According to phonons alone in PBEsol, at 300 K, CaNiPF (space group P4/nmm) has a mean free path of electrons at 300 K of 4.3 nm.
According to HSE06+D3, MoSe₂ (space group P6₃/mmc) has a volume of 18.8 Å³ per atom.
According to r2SCAN+rVV10, CdInCl₃ (space group Pnma) has a net moment of 0.00 μB per atom.
According to r2SCAN, LiRh₂B₂ (space group I4₁/amd) has a net moment of 0.00 μB per atom.